Simulation summary

crystal  symmetry  method  remark  ΔE$_{mix}$ vs. Pnma Bi$_{2}$S$_{3}$ and Pnma Bi$_{2}$Te$_{3}$ [meV atom⁻¹]
Bi8Te3S9  Pm  HSE06+D3(BJ)  doubtful: the cell and its end members may not have kept one structure  21.22